Bi substituting for S (site 4 of 4) in Hf2SnS4Se2 (space group P3m1) (1 in 16) was studied in HSE06+D3(BJ), where its calculated largest gap near EF equals 0.204 eV and its calculated gap between the highest occupied and lowest unoccupied levels equals 0.000 eV. The (1 0 1) surface of Fe8Si (space group I4/mmm) (film 12.5 angstroms in thickness) was studied in HSE06 hybrid DFT, where its mean density of states in a window of roughly ±0.2 eV centred on EF equals 0.368 states/eV per atom, its DOS spin polarization near EF equals -35.92 % and its maximum local spin moment equals 3.154 Bohr magnetons. A neutral Ba vacancy in Ba2CuGa3Al4 (space group P-4m2) (30-atom cell, from the pure elements) was studied in PET-OMat-S (machine-learned potential), where its formation energy E_f equals 2.8 eV. The (100) surface of SrLaSi4 (space group I-4m2) (6.6 Å film) was studied in HISS+SOC, where its E_vac − EF equals 3.5 eV. Within vdW-DF-cx, a neutral Se vacancy (VSe) (next to 3 Mo) in Mo3ReS4Se4 (space group Pmm2) (24 atoms/cell) is found to have a mean density of states in a window of roughly ±0.4 eV centred on EF of 0.344 states/eV per atom. Within GGA-PBEsol, the (11-20) surface of LuLaO2 (space group R-3m) (film 5.1 angstroms in thickness) is found to have an E_vac − EF of 3.0 eV. The (11-20) surface of SrZnO2 (space group R-3m) (film 7.6 angstroms in thickness) was studied in EV93, where its E_vac − E_VBM equals 4.2 eV. Within HISS, Si substituting for Sb (site 1 of 2) in Ba3Sb2O (space group Pbam) (1 in 16) is found to have a total magnetic moment per cell of 1 Bohr magnetons and a maximum local spin moment of 0.292 Bohr magnetons. Neutral In on the I site (InI) (site 1 of 3) in TlIn4I5 (space group R-3m) (30-atom supercell, referenced to the pure elements) was studied in vdW-DF2 (remark: doubtful: it includes the strain energy of another functional's geometry), where its formation energy E_f equals 3.3 eV. The (0 0 1) surface of Ca4IrPt (space group C2/c) (film 5.2 angstroms in thickness) was studied in r2SCAN meta-GGA, where its average nearest-neighbor distance equals 2.781 Å, its slab thickness between the outermost nuclei equals 3.220 Å and its minimum interatomic distance equals 2.666 Å. Within r2SCAN meta-GGA, Sr2CaV2O7 (space group Amm2) is found to have a V/N of 12 A^3/atom. Within HSE06 hybrid DFT, neutral In on the Ga site (InGa) (site 1 of 6) in InGa6As6Sb (space group Cm) (42-atom supercell, referenced to the pure elements) (remark: doubtful: it includes the strain energy of another functional's geometry) is found to have a formation energy E_f of 0.6 eV.